First-principles data

[DFT-HSE06] RbAg2PS2Se2 (C2), neutral Se-on-S antisite, 32-atom cell, from the pure elements (remark: doubtful: it includes the strain energy of another functional's geometry): defect formation energy = 0.3 eV
[MACE-MPA-0 (machine-learned potential)] ordered Mg₀.₁₂₅Cd₀.₇₅Zn₀.₁₂₅S (No. 111), point defect Mg_Cd (q = 0) (site 1 of 3), relative to the pure elements, supercell of 32 atoms: defect formation energy = -1.5 eV